r²SCAN+U fit to orders run on orthorhombic Co₂Ni₂O₅Zn in No. 71 finished: Curie-Weiss temperature by the fit to orders = -198 K
r²SCAN run on orthorhombic F₃PbRb in No. 62 finished: energy above competing phases = 47 meV/atom, cohesive energy = 3.89 eV/atom
r²SCAN+rVV10 run on SiBrF3 in P21 finished: net moment = 0.00 μB/atom
HSE06 run on hexagonal Bi₃BrCl₂Te₃ in No. 185 finished: calculated band gap = 1.77 eV